Computed values

Calculations on Li2AlIrO4 (P2/m) (+1% biaxial strain in the (100) plane) with r²SCAN yield a calculated band gap of 1.94 eV.
Calculations on Cd3TeS2 (C2) with r²SCAN yield a calculated band gap of 0.90 eV.
With HSE06, we obtain for CaMgAu2Ga (F222) a calculated band gap of 0.00 eV.
Calculations on CdZn3Se3Te (Cm) (+1.5% uniaxial strain along [001]) with MN12-SX yield a calculated band gap of 1.18 eV.
With r²SCAN, we obtain for perovskite AlTi3C ((001)-plane biaxial strain: +2.4%) a calculated band gap of 0.00 eV.
With HSE06, we obtain for tetragonal CuAg2Mo2 (I4mm, tetragonal) (under uniaxial strain of +2.4% in the [001] direction) a calculated band gap of 0.00 eV.
With r²SCAN, we obtain for monoclinic LuY3Ba4O10 (Cm, monoclinic) ((010)-plane biaxial strain: -2%) a calculated band gap of 3.01 eV.
With HSE06, we obtain for BaAlZn2Ga2 (P-3m1) (on the lattice of BaMgZn2Ga2) a calculated band gap of 0.00 eV.
Calculations on YVOSe2 (C2/m) with HSE06 (remark: doubtful) yield a calculated band gap of 0.52 eV.
With HSE06, we obtain for cubic indium nitride a calculated band gap of 0.54 eV. Experimentally, it has a band gap of 0.61 eV (zincblende, direct).
With LDA, we obtain for RbKO (F-43m) a calculated band gap of 1.74 eV.
Calculations on triclinic Cu2SrSiS3Se (P1, triclinic) ((001)-plane biaxial strain: -0.8%) with M08-HX yield a calculated band gap of 4.94 eV.
Calculations on hexagonal SnTi2N (P63/mmc, hexagonal) with PBEsol+DMFT yield a calculated band gap of 0.00 eV.
Calculations on monoclinic Sn5PbSe6 (C2/m, monoclinic) with LDA yield a calculated band gap of 0.00 eV.
Calculations on monoclinic ordered CdS0.25Te0.75 (C2/m, monoclinic) with HSE06 yield a calculated band gap of 0.00 eV.
With PBE0, we obtain for triclinic KSO4 (P-1, triclinic) (remark: doubtful: it relaxed to a cell whose proportions differ from the given one's by over 8%) a calculated band gap of 7.57 eV.